{"formula": "cubic Y2O3", "sg": "Ia-3", "case": "-3% biaxial strain in the (001) plane", "measured": "unstrained Y2O3 (cubic, Mn2O3 type, Ia-3): density 5.01 g/cm³ (X-ray cell dimensions)", "xc": "PBEsol", "volumetric mass density [g/cm^3]": 5.280, "mean distance to the closest neighbouring atom [Å]": 2.213, "shortest bond length from Y to its first coordination sphere [Å]": 2.204, "maximum distance from Y to its first-shell neighbors [Å]": 2.315, "relative change in the (001) interplanar spacing [%]": 2.998}